Computed values

At the DFT-r2SCAN level, titanium tantalum nitride (TiTaN) (No. 129) (rich: N) shows a surface energy of the easiest face's energetically favored termination at the upper limit of the N chemical potential of 1.36 J m⁻² and a work function of the most stable termination of the lowest-energy surface in the N-rich limit of 2.47 eV.
According to DFT-r2SCAN, a (11-20)-oriented intermetallic La3IrPt surface (No. 146) has a γ_surf of 0.80 J m⁻².
At the r2SCAN+rVV10 level, bismuth niobium oxide (Bi5Nb3O15) (No. 30) shows a formation energy of -2.13 eV/atom.
According to the study of doping limits (r2SCAN+rVV10, against HSE06's band edges), cadmium zinc selenide (Cd4ZnSe5) (No. 119) has a p-type dopability limit above the valence band edge of -0.24 eV, a depth of the n-type pinning level below the bottom of the conduction band of -0.70 eV and a lower of the two doping limits, each measured into the gap from its band edge of -0.70 eV.
According to DFT-r2SCAN, intermetallic BaPdGa (No. 198) has a net magnetization of 0.00 Bohr magnetons per atom.
According to DFT-r2SCAN, La16Pd31B32C16Bi (No. 121) has an atomic volume of 13.6 Å3/atom.
According to r2SCAN+rVV10, mercury tin sulfide (HgSnS) (No. 11) has a particle elongation (Gibbs–Wulff construction) of 1.62, a Wulff shape flatness of 1.04, a surface area fraction of the dominant form on the equilibrium crystal shape of 25 %, a weighted surface energy γ̄ (Wulff shape) of 0.293 J m⁻², a nanoparticle formation energy (size 5 nm) of -0.190 eV/atom and a sphericity (Wulff construction) of 0.91.
At the DFT-r2SCAN level, a neutral vacant N site (Vac_N) in yttrium hafnium nitride (YHf3N4) (No. 194) (N-rich limit) shows a ΔEf of 3.61 eV.